First-principles data

Formula, Space group, Case, Functional, Remark, Result
Ir3Si, I4/mcm, "tantalum atom occupying an iridium lattice site (13-fold site), 1/24 substitution", HSE06, -, density of states N(E) averaged over approximately E_F ± 0.4 eV 0.331 states/eV per atom
BaAuZnGa2(100) slab, I-4m2, 6.9 Å slab, r²SCAN, -, surface energy per unit area 0.78 J/m²
PdAu4Ag4, I4/mmm, "(001) surface, 8.0 Å film", HSEsol, doubtful: it includes the strain energy of another functional's geometry, surface energy per unit area 1.22 J/m²
IrPt8(001) slab, I4/mmm, 7.8 Å slab, HSE06, -, vacuum work function 5.79 eV
Pt2Au3Ag2, C2/m, "(001) surface, 17.0 Å film", r²SCAN+SOC, doubtful: it includes the strain energy of another functional's geometry, surface energy per unit area 1.07 J/m²
Sc2BiSe, R3m, -, vdW-DF3-opt2, -, density of states N(E) averaged over approximately E_F ± 0.4 eV 0.610 states/eV per atom
VSn2Se6, P-31m, -, rev-vdW-DF2, -, formation energy per atom -0.41 eV atom⁻¹
TiCoNi2Si2, P21/m, "(100) surface, 11.4 Å film", r²SCAN, -, density of states N(E) averaged over approximately E_F ± 0.2 eV 0.754 states/eV per atom